First-principles data

- freestanding (101)-oriented tetragonal HfO₂ (P42/nmc) thin film with a thickness of 2 cation layers, hkl for a 3.6 × 3.6 × 5.2 Å cell, adsorbate-free, in-plane cell optimized, areas quoted as cleaved: one-shot HSE06 on r2SCAN+rVV10 orbitals and geometries (remark: not checked against measurements; the film left that phase as it relaxed, and what it became depends on the search; the k-mesh can miss a band edge) ionisation energy (mean of both faces) 8.57 eV, electron affinity (mean of both faces) 2.10 eV, calculated band gap (counting any surface states) 6.5 eV
- unsupported 8-cation-layer (001) slab cleaved from ferroelectric o-Hf₀.₅Zr₀.₅O₂ (Pca21), bare slab with optimized in-plane lattice, c as the polar axis, Hf planes alternating with Zr planes, areas and positive/negative faces defined as cut: r2SCAN+rVV10 (remark: not checked against measurements; the film left that phase as it relaxed, and what it became depends on the search; the k-mesh can miss a band edge) ionisation energy (polarization's positive face) 8.27 eV, ionisation energy (polarization's negative face) 8.26 eV, electron affinity (polarization's positive face) 3.51 eV, electron affinity (polarization's negative face) 3.50 eV, calculated band gap (counting any surface states) 4.8 eV